Calculated properties

[PET-MAD-S 1.6 (machine-learned potential)] LaAgZnAs2 [P3m1]: ΔEf = -0.81 eV atom⁻¹
[r2SCAN] Sn2SSe [Pmn21], (100) surface, 8.2 Å film: ionization potential = 5.26 eV
[HSE06@PBE] In2GaP2As [Imm2, #44], neutral P-on-Ga antisite defect (PGa), 30-atom cell: calculated HOMO-LUMO energy gap ΔEHL = 0.492 eV
[PBEsol] aluminum antimonide AlSb, (110) thin film, about 9 Å thick, with N for the outermost Sb: mean nearest-neighbour (NN) spacing = 2.156 Å, vertical distance between the top and bottom atoms = 4.677 Å, substituent–host NN distance in the slab = 1.843 Å
[rVV10] 2H-MoTe2 [P63/mmc], Fe substituting for Mo, 1 in 8: ΔE_sub = 1.42 eV
[PBEsol] lithium silicide Li2Si [R-3m, #166], (11-20) surface, 6.5 Å film: mean nearest-neighbour (NN) spacing = 2.474 Å, film thickness (nucleus to nucleus) = 4.379 Å, shortest interatomic contact = 2.238 Å
[PBEsol] ScInGe2O7 [C2, #5]: ΔEf = -2.14 eV atom⁻¹
[MACE-MPA-0 (machine-learned potential)] KNaTaNbO6 [Pmmm, #47]: ΔEf = -2.69 eV atom⁻¹